First-principles data

## La2VNiO6 (#148), +1% biaxial strain in the (0001) plane, other dimensions held
GGA-PBEsol results
remark: not the ground state
density of states within about 0.2 eV of the Fermi level: 0.567 states/eV per atom
spin polarisation near the Fermi level: 34.49 %
largest spin moment on one atom: 1.347 μB
energy relative to the unstrained cell: 2.632 meV/atom
mean in-plane stress, positive in tension: 4.028 GPa

## RhMn3Ag2 (Pm)
PET-OMat-S (machine-learned potential) results
remark: doubtful
lowest optical phonon at the zone centre (negative if imaginary): 66.89 cm⁻¹

## Cu2InSn (#59), started as P21/m
rVV10 results
remark: doubtful: it includes the strain energy of another functional's geometry
energy relative to the Pmmn structure: 0.010 meV/atom

## Cs3TcO4 (I-42m)
HSE results
remark: doubtful
hole mass (harmonic mean over directions): 7.462 m_e

## Sc5NbRu8In2 (P2/m)
r²SCAN results
density: 8.685 g/cm³
mean distance to the nearest neighbour: 2.706 Å
lattice constant a: 7.776 Å
lattice constant b: 4.519 Å
lattice constant c: 7.836 Å
β of the conventional cell: 109.7 °

## FeNi6Ge (#123), +0.8% uniaxial strain along [001]
GGA-PBEsol results
energy relative to the unstrained cell: 0.336 meV/atom
uniaxial stress, positive in tension: 1.356 GPa

## VMoSi3C5 (#156)
PET-MAD-S 1.6 (machine-learned potential) results
lowest optical phonon at the zone centre (negative if imaginary): 92.98 cm⁻¹

## Ni3Ga (#139)
GGA-PBEsol results
volume: 11.1 Å³/atom

## TiW (#123)
AM05 results
remark: doubtful: it includes the strain energy of another functional's geometry
energy relative to the Fd-3m order: 122.4 meV/atom

## Ta7Mo (#123)
SevenNet-0 (machine-learned potential) results
volume: 17.9 Å³/atom

## Pb3ZnSe4 (#215)
GGA-PBEsol results
volume: 34.0 Å³/atom

## ZnGe2O5 (#2)
MACE-MPA-0+D3(BJ) (machine-learned potential) results
energy of formation: -1.78 eV/atom